| formula | observed | theory | remark | hole barrier [eV] |
|---|---|---|---|---|
| largely disordered VZr/HfO₂ interface, interfacial oxygen 7 nm⁻² | - | r2SCAN with HSE06 band edges | a learned potential made the glass; doubtful | 4.418 |
| crystalline HfScN2 on amorphous HfO2 | - | r2SCAN with HSE06 band edges | a learned potential made the glass; doubtful | 4.502 |
| Pm-3m Ba3SnO(110) on I-43d Bi4Ge3O12(110) | - | r2SCAN+rVV10 with HSE06 band edges | this method failed a lab check: a barrier's change between two metals on one substrate | 2.70 |
| V₃Ti/Al₂O₃ interface | - | r2SCAN with HSE06 band edges | a learned potential made the glass; doubtful | 4.568 |
| crystalline Ti₃Mg/Al₂O₃ interface | - | r2SCAN with HSE06 band edges | a learned potential made the glass; doubtful | 4.867 |
| ML BiOCl in contact with Ta(100) | - | r2SCAN+rVV10 with HSE06 band edges | this method failed a lab check: a barrier's change between two contacts, against spectra | 4.17 |
| Fm-3m Co2FeGa(110) on Pnma Bi2S3(100) | - | r2SCAN+rVV10 with HSE06 band edges | this method failed a lab check: a barrier's change between two metals on one substrate | 1.54 |
| Pt3Rh on amorphous HfO2 | - | r2SCAN with HSE06 band edges | a learned potential made the glass; doubtful | 2.813 |
| crystalline TaZrC₂/HfO₂ interface, interfacial oxygen 4.5 nm⁻² | - | r2SCAN with HSE06 band edges | a learned potential made the glass; doubtful | 4.386 |
| Nb₃Sb/ZrO₂ interface | - | r2SCAN with HSE06 band edges | a learned potential made the glass; doubtful | 3.877 |
| Nb(100)/PbS(100) stack | - | r2SCAN+rVV10 with HSE06 band edges | this method failed a lab check: a barrier's change between two metals on one substrate | 0.36 |
| crystalline Cr₃Pt/HfO₂ interface | - | r2SCAN with HSE06 band edges | a learned potential made the glass; doubtful | 3.709 |
| AlBa on amorphous ZrO2 | - | r2SCAN with HSE06 band edges | a learned potential made the glass; doubtful | 4.349 |
| interface between Pr₀.₆Zr₀.₄O₁.₀₃N₀.₄₄ and 4H-SiC | - | r2SCAN with hybrid band edges | a learned potential made the glass; 4f levels left out | 0.736 |
| crystalline TiN/HfO₂ interface | TiN on HfO2 (monoclinic): Schottky barrier for holes 3.7 eV (film, insulator valence band edge below metal Fermi level, photoelectron spectroscopy) | r2SCAN with HSE06 band edges | a learned potential made the glass; doubtful | 4.382 |
| MoZr/SiO₂ interface | - | r2SCAN with HSE06 band edges | a learned potential made the glass; doubtful | 5.657 |